Calculations on a Zn atom (bonded to 3 O at 1.86 to 1.97 Å) in low-density a-InGaZnO$_{4}$ (ρ = 4.75 g/cm³) (defect-free, quenched sample 1) with r²SCAN with semicore states (remark: such values missed their lab check; a learned potential made the glass) yield a C_Q(⁶⁷Zn) of 52.1 MHz.